Calculations on Dy-doped wurtzite GaN with Dy on 25% of cation sites (stress-free, one quasi-random Ga36Dy12N48 cell, lowest unconstrained path found for polarization reversal in 48 formula units) with HSE06 on r2SCAN+rVV10 geometries (remark: 4f levels left out) yield a theoretical band gap (at the transition state) of 2.6 eV.